* GaAs (F-43m) with Sc replacing 3.12% of the Ga atoms (6.9×10²⁰ cm⁻³), periodic dopants in the neutral charge state, lattice vectors of the r2SCAN-relaxed undoped host: r2SCAN meta-GGA (remark: not checked against measurements) calculated ΔE_g from dopant-induced strain only -0.068 eV